Computed values

| formula | case | functional | remark | result |
|---|---|---|---|---|
| bare Ir(111) surface | MoOCl4 adsorbed, 1.02 nm² supercell | r²SCAN+rVV10 | a lower, reacted state exists; the adsorbed molecule has a nearly broken bond | molecular ΔE_ads (negative for binding) -3.45 eV |
| α-cristobalite SiO2(101) with 4.9 Q3 silanols per nm² | etch step (*NH)2(*O)SiF + HCl(g) → (*NH)(*O)SiClF···*NH2 (HCl adding across the Si-N back bond; NH in place of two of the site's O neighbours), 1.63 nm² surface cell | ωB97M-V//r²SCAN+rVV10 | not checked against measurements | reactant adsorption energy before reaction (negative means binding) -0.27 eV; energy of reaction, separated reactants to product 0.01 eV |
| the reaction NHN* → N2* + H* on Ru(10-15) | - | RPBE//rev-vdW-DF2 | - | activation energy from the adsorbed reactant 1.07 eV |
| amorphous HfO2 with 6.7 OH/nm² | CF3COOH adsorbed, 1.19 nm² supercell | transition-state theory on r²SCAN+rVV10 | not checked against measurements; one patch of a glass that a learned potential made | activation energy for molecular desorption from the Arrhenius equation at 250 °C 1.17 eV; log10 of the attempt frequency for molecular desorption in s⁻¹ at 250 °C 18.2; log10 k_des (k_des in s⁻¹) for desorption of the intact molecule at 150 °C 4.2; log10 k_des (k_des in s⁻¹) for desorption of the intact molecule at 250 °C 6.9; log10 k_des (k_des in s⁻¹) for desorption of the intact molecule at 350 °C 8.7; log10 k_des (k_des in s⁻¹) for desorption of the intact molecule at 450 °C 10.0 |
| amorphous In-Ga oxide (In:Ga = 1:5) | O atom (bonded to 3 Ga; 3.82 Å from the defect) at interstitial H (charge -1; as H on metal; nearest metals Ga at 1.6 Å, Ga at 2.6 Å, Ga at 3.1 Å, Ga at 3.2 Å and Ga at 3.3 Å) | r2SCAN meta-GGA | not checked against measurements; a learned potential made the glass; usually not the lowest form at this charge; without the cell's charged background, about 0.2 eV higher per unit of positive charge; with the core hole its sign may differ | O 1s binding energy shift in the initial-state approximation, relative to the O mean in the pristine film -0.36 eV; ΔEB(O 1s, initial state) with respect to the same site in the defect-free cell -0.62 eV |
| non-crystalline In–Ga–Zn oxide with [In]:[Ga]:[Zn] = 1:3:2 | Ga atom (neighbours O at 1.85, 1.86, 1.91 and 1.94 Å; H at 1.95 Å; nearest metal In at 2.99 Å; 1.92 Å from the defect) at an O vacancy holding one H (charge 0; as H on metal; the missing O was bonded to 2 Ga and 1 Zn; nearest metals Ga at 1.9 Å, Zn at 1.9 Å, Ga at 2.5 Å, Ga at 3.2 Å and In at 3.4 Å) | LAK on r²SCAN geometries | a learned potential made the glass; this form is never the stable one in HSE06 | s-channel spin population in the atom's projector augmented-wave sphere 0.004 electrons; atomic p spin population (PAW sphere) 0.005 electrons; d-orbital spin population in the atom's PAW sphere 0.002 electrons |
| NH3* dissociation to NH2* and H* on the Mo/N termination of β-Mo2N(001) | - | r²SCAN+rVV10//rev-vdW-DF2 | the same calculation in rev-vdW-DF2 missed its lab check | ETS relative to the gas-phase reactant -0.19 eV |
| 4H-carborundum | vacancy–Ti complex (V_Si–Ti_Si), 4H polytype, charge -2, spin 1, on the hexagonal site of Si and the quasi-cubic site of Si, about Cs symmetry, nucleus: Si with 4 C at 1.84 to 1.91 Å, 3.65 Å from the atom with the most spin | r²SCAN on HSE06 geometries | the isotropic part lacks core polarization | Fermi-contact hyperfine coupling a for silicon-29 11.7 MHz; axial component b of the ²⁹Si hyperfine tensor (A∥ = a + 2b) 0.08 MHz |